Calculated properties

When Ca2PtSi2(1 2 1) in Immm is calculated with r²SCAN, the surface energy per unit area is 0.9 J/m2.

We ran r²SCAN on the (106) surface of Hf2Zr6Pd3Ag in P4/mmm and found that its surface energy per unit area is 1.6 J/m2.

When arsenic trichloride(1 0 1) in P212121 is calculated with r2SCAN+rVV10, the surface energy per unit area is 0.1 J/m2.

We ran r2SCAN+rVV10 on Tl3HoS3(1 0 2) in P21/m and found that its surface energy per unit area is 0.3 J/m2.

We ran r²SCAN on Y3CuSnSe7(10-10) in P63 and found that its surface energy per unit area is 0.5 J/m2.

We ran r²SCAN on HfMn4Ni15(1 0 2) in P4/mmm and found that its surface energy per unit area is 2.5 J/m2.

When Cr6O11(1 0 3) in P-1 is calculated with r²SCAN, the surface energy per unit area is 1.2 J/m2.

When ordered Hf0.5Zr0.5O2(1 1 1) in P21 is calculated with r²SCAN, the surface energy per unit area is 1.4 J/m2.

We ran r²SCAN on the (02-21) surface of Mg2RhCu3 in R-3m and found that its surface energy per unit area is 1.5 J/m2.

When hexafluoroethane(1 0 -1) in C2/m is calculated with r2SCAN+D4, the surface energy per unit area is 0.1 J/m2.

When MnSc2Se2S2(1 1 0) in Imma is calculated with r²SCAN (remark: may be polar), the surface energy per unit area is 0.7 J/m2.

When Mn3Fe2Si3(10-10) in P63/mcm is calculated with r²SCAN, the surface energy per unit area is 2.0 J/m2.

When the (001) surface of Ti3Zn2 in I4/mmm is calculated with r²SCAN, the surface energy per unit area is 1.7 J/m2.

When ordered Ba0.75Sr0.25O(0 1 0) in Amm2 is calculated with r²SCAN, the surface energy per unit area is 0.6 J/m2.

We ran r²SCAN on antiperovskite MgCo3C(2 1 0) and found that its surface energy per unit area is 2.3 J/m2.

We ran r²SCAN on B2 cobalt aluminide(2 1 1) in Pm-3m and found that its surface energy per unit area is 2.7 J/m2.

We ran r²SCAN on Sc3Au5(1 1 0) in P4/mmm and found that its surface energy per unit area is 1.2 J/m2.

When tetragonal tungsten bronze Ba3Ta5O15(2 1 0) is calculated with r²SCAN, the surface energy per unit area is 1.2 J/m2.

We ran r²SCAN on Co2MnSn(2 1 1) in F-43m and found that its surface energy per unit area is 1.2 J/m2.

When Ca7Ge3N2(0 0 1) in I4/mmm is calculated with r²SCAN, the surface energy per unit area is 0.4 J/m2.

We ran r²SCAN on Sc3CdN(3 1 0) in Pm-3m and found that its surface energy per unit area is 1.8 J/m2.

We ran r²SCAN on the (20-21) surface of Sc3Ir2In3 in P-62m and found that its surface energy per unit area is 1.3 J/m2.

When Pr2IrSi3(20-21) in P6/mmm is calculated with r²SCAN, the surface energy per unit area is 1.3 J/m2.

When 1212-type TlSr2CaCu2O7(1 1 0) is calculated with r²SCAN, the surface energy per unit area is 1.1 J/m2.

When La3CuSnSe7(10-12) in P63 is calculated with r²SCAN, the surface energy per unit area is 0.6 J/m2.

We ran PBEsol on SrNi2GeAs(0 0 1) in I4mm (spin-restricted) and found that its surface energy per unit area is 1.1 J/m2.

When ordered MoTe1.5Se0.5(01-13) in P3m1 is calculated with r2SCAN+rVV10 (remark: may be polar), the surface energy per unit area is 0.9 J/m2.

When the (010) surface of Mn2Co3Al in Cmmm is calculated with r²SCAN, the surface energy per unit area is 2.3 J/m2.

When the (301) surface of Hg3Te2Cl2 in I213 is calculated with r2SCAN+rVV10 (remark: perhaps lowered by a distortion), the surface energy per unit area is 0.4 J/m2.

When LiVMoO6(2 0 1) in Cm is calculated with r²SCAN, the surface energy per unit area is 0.3 J/m2.

We ran r²SCAN on La3Th3Si4(0 1 1) in Amm2 and found that its surface energy per unit area is 1.1 J/m2.

When Ni2GeP(0 1 1) in Pbcm (spin-restricted) is calculated with r²SCAN, the surface energy per unit area is 1.3 J/m2.